Computed values

Formula  System  Functional  Result
reactant complex of the gas-phase insertion Ru(CH3)Cp(CO)2 + SiCl2 → Ru(SiCl2CH3)Cp(CO)2  S = 0  ωB97X-D3(BJ)  Ru-C distance (bond that the reaction breaks) 2.14 Å; Ru-C Mayer bond order (bond that the reaction breaks) 0.94; Ru-Si distance (bond that the reaction forms) 2.96 Å; Ru-Si Mayer bond order (bond that the reaction forms) 0.30; Si-C distance (bond that the reaction forms) 4.83 Å; Si-C Mayer bond order (bond that the reaction forms) 0.00
gas-phase ligand exchange Ru(CH3)Cp(CO)2 + GeH4 → RuHCp(CO)2 + GeH3CH3  -  ωB97X-D3(BJ)  Ru-C distance (reacting bond in the first reactant) 2.12 Å; Ru-C Mayer bond order (reacting bond in the first reactant) 0.94; Hirshfeld charge on the Ru in the first reactant 0.33 e; Ge-H distance (reacting bond in the second reactant) 1.53 Å; Ge-H Mayer bond order (reacting bond in the second reactant) 0.96; Hirshfeld charge on the Ge in the second reactant 0.24 e
transition state of the gas-phase reaction Ru(EtCp)(dmpd) + SiH(NH2)3 → RuH(EtCp) + Si(NH2)3(CH(C(CH2)(CH3))2)  singlet path; second reactant: a molecular model of a hydride on nitride; surface modeled: silicon nitride; dmpd: 2,4-dimethylpentadienyl  ωB97X-D3(BJ)  Ru-C distance (breaking bond) 2.06 Å; Ru-C Mayer bond order (breaking bond) 1.53; Si-H distance (breaking bond) 2.97 Å; Si-H Mayer bond order (breaking bond) 0.02; Ru-H distance (forming bond) 1.60 Å; Ru-H Mayer bond order (forming bond) 0.83
transition state of the gas-phase protolysis RuCp2 + PH3 → Ru(PH2)Cp + CpH  S = 0 pathway  ωB97X-D3(BJ)  Ru-C distance (breaking bond) 2.10 Å; Ru-C Mayer bond order (breaking bond) 1.47; H-P distance (breaking bond) 1.67 Å; H-P Mayer bond order (breaking bond) 0.47; Ru-P distance (forming bond) 2.27 Å; Ru-P Mayer bond order (forming bond) 0.91